Calculated properties

InZr₂Hf in P4/mmm, No. 123 was studied in r2SCAN meta-GGA, where its unscreened plasma frequency equals 4.45 eV, its square root of the mean-square Fermi velocity equals 4.45 ×10⁵ m/s, its figure of merit ρ_0λ equals 12.1 ×10⁻¹⁶ Ω m², its smallest intraband plasma frequency equals 4.32 eV, its maximum plasma frequency equals 4.52 eV and its ρ × λ (best axis) equals 11.0 ×10⁻¹⁶ Ω m².
ZnAu₃Sr₂Ge₄ in P-4m2, No. 115 was studied in r2SCAN meta-GGA, where its unscreened plasma frequency equals 4.59 eV, its square root of the mean-square Fermi velocity equals 7.15 ×10⁵ m/s, its figure of merit ρ_0λ equals 17.9 ×10⁻¹⁶ Ω m², its smallest intraband plasma frequency equals 3.35 eV, its maximum plasma frequency equals 5.09 eV and its ρ × λ (best axis) equals 14.5 ×10⁻¹⁶ Ω m².
Cu₃Ni₄Mn in P2/c, No. 13 was studied in r2SCAN meta-GGA, where its unscreened plasma frequency equals 5.08 eV, its square root of the mean-square Fermi velocity equals 3.81 ×10⁵ m/s, its figure of merit ρ_0λ equals 10.3 ×10⁻¹⁶ Ω m², its smallest intraband plasma frequency equals 5.01 eV, its maximum plasma frequency equals 5.16 eV and its ρ × λ (best axis) equals 9.53 ×10⁻¹⁶ Ω m².
Within r2SCAN meta-GGA, ZnCuPtHf in F-43m, No. 216 is found to have an unscreened plasma frequency of 5.13 eV, a square root of the mean-square Fermi velocity of 5.58 ×10⁵ m/s and a figure of merit ρ_0λ of 10.8 ×10⁻¹⁶ Ω m².
Within r2SCAN meta-GGA, In₂Zn₂Au₄Sc₃ in P-3m1, No. 164 is found to have an unscreened plasma frequency of 4.28 eV, a square root of the mean-square Fermi velocity of 5.18 ×10⁵ m/s, a figure of merit ρ_0λ of 15.3 ×10⁻¹⁶ Ω m², a smallest intraband plasma frequency of 4.13 eV, a maximum plasma frequency of 4.56 eV and a ρ × λ (best axis) of 13.1 ×10⁻¹⁶ Ω m².
Zn₆Cu₅ in Immm, No. 71 was studied in r2SCAN meta-GGA, where its unscreened plasma frequency equals 7.88 eV, its square root of the mean-square Fermi velocity equals 10.5 ×10⁵ m/s, its figure of merit ρ_0λ equals 8.70 ×10⁻¹⁶ Ω m², its smallest intraband plasma frequency equals 7.39 eV, its maximum plasma frequency equals 8.41 eV and its ρ × λ (best axis) equals 7.97 ×10⁻¹⁶ Ω m².
TiNbIn in C2/m was studied in r2SCAN meta-GGA, where its unscreened plasma frequency equals 2.99 eV, its square root of the mean-square Fermi velocity equals 2.94 ×10⁵ m/s, its figure of merit ρ_0λ equals 18.1 ×10⁻¹⁶ Ω m², its smallest intraband plasma frequency equals 2.26 eV, its maximum plasma frequency equals 3.91 eV and its ρ × λ (best axis) equals 10.9 ×10⁻¹⁶ Ω m².
Cu3Au8In2 in Cmmm was studied in r2SCAN meta-GGA, where its unscreened plasma frequency equals 6.32 eV, its square root of the mean-square Fermi velocity equals 9.80 ×10⁵ m/s, its figure of merit ρ_0λ equals 13.0 ×10⁻¹⁶ Ω m², its smallest intraband plasma frequency equals 6.12 eV, its maximum plasma frequency equals 6.65 eV and its ρ × λ (best axis) equals 11.8 ×10⁻¹⁶ Ω m².
Sr6P2NS in P21/c was studied in r2SCAN+rVV10, where its unscreened plasma frequency equals 0.69 eV, its square root of the mean-square Fermi velocity equals 1.61 ×10⁵ m/s, its figure of merit ρ_0λ equals 200 ×10⁻¹⁶ Ω m², its smallest intraband plasma frequency equals 0.59 eV, its maximum plasma frequency equals 0.79 eV and its ρ × λ (best axis) equals 142 ×10⁻¹⁶ Ω m².
Ir₃ThB₂ in P6/mmm, No. 191 was studied in r2SCAN meta-GGA, where its unscreened plasma frequency equals 4.89 eV, its square root of the mean-square Fermi velocity equals 6.54 ×10⁵ m/s, its figure of merit ρ_0λ equals 14.0 ×10⁻¹⁶ Ω m², its smallest intraband plasma frequency equals 2.81 eV, its maximum plasma frequency equals 7.48 eV and its ρ × λ (best axis) equals 6.19 ×10⁻¹⁶ Ω m².
Within r2SCAN meta-GGA, SnPt₂BaSb in P2₁/m, No. 11 is found to have an unscreened plasma frequency of 4.47 eV, a square root of the mean-square Fermi velocity of 6.37 ×10⁵ m/s, a figure of merit ρ_0λ of 16.7 ×10⁻¹⁶ Ω m², a smallest intraband plasma frequency of 3.70 eV, a maximum plasma frequency of 4.84 eV and a ρ × λ (best axis) of 13.9 ×10⁻¹⁶ Ω m².
Within r2SCAN meta-GGA, HfRh₂Ge in I4/mmm, No. 139 is found to have an unscreened plasma frequency of 2.78 eV, a square root of the mean-square Fermi velocity of 4.91 ×10⁵ m/s, a figure of merit ρ_0λ of 38.5 ×10⁻¹⁶ Ω m², a smallest intraband plasma frequency of 1.78 eV, a maximum plasma frequency of 4.10 eV and a ρ × λ (best axis) of 19.6 ×10⁻¹⁶ Ω m².